Simulation summary

With PBEsol on HSE06 geometries, we obtain for a Li-for-Ga substitution in wurtzite GaN (charge +1, spin 3/2, about Cs symmetry, nucleus: Ga with 4 N at 1.93 to 1.95 Å, 1.95 Å from the atom with the most spin) (remark: a lower, rearranged state exists; the ground state is unsure) a quadrupole coupling eQVzz/h of ⁶⁹Ga of 10.5 MHz and a net spin on the atom (in its Voronoi cell) of 0.000 electrons.